compound  space group  system  method  remark  computed bandgap [eV]
VCrAs2  Pmc21  -  HSE  -  0.0
orthorhombic N1 Si1  Pnnm  under 8 GPa pressure  HSEsol  -  2.6
monoclinic Ca2 Co1 Ni3  C2/m  -  HSE12  -  0.0
cubic F6 In2 Sn1  Fm-3m  -  GGA-PBEsol  -  3.1
orthorhombic Mg2 Pb1 Se4 Sn1  Pmm2  -  HSE  -  1.1
Ag3NO3Se  R3c  +0.5% uniaxial strain along [1-100]  M06-SX  -  2.2
monoclinic C6H6BFO2  P21/c  -1% equibiaxial strain in (010)  HSE06+D3  -  4.9
Np1 O5 S1  -  2D sheet, in-plane ε_xx = ε_yy = +2.4%  HSE  -  3.0
monoclinic C2H4N2Se2  P21/c  -  GW (G₀W₀@HSE06)  -  3.9
monoclinic Cu1 S2 Y1  C2/m  with the lattice vectors of YCuSe2  HSE12s  -  3.0
trigonal Pt2 S5 Se1 Ti1  P3m1  +2% equibiaxial strain in (0001)  M06-SX  -  0.8
In4Ga3AlAs8  P-4m2  +1.5% uniaxial strain along [110]  LDA  -  0.0
NaAuS2  C2/m  on the lattice of NaAuSe2  HSE  doubtful  0.3
triclinic Cu4 Ge1 Hg2 S4 Se4 Si1  P1  under 2 GPa pressure  BLYP  -  0.2
monoclinic Pb7 S5 Se2  C2/m  -1.5% equibiaxial strain in (001)  LDA  doubtful: the gap is so narrow that the bands may be crossed or inverted  0.0
rhombohedral perovskite LaCuO3  -  ε = -3% along [0001], all other strain components zero  GGA-PBEsol  -  0.0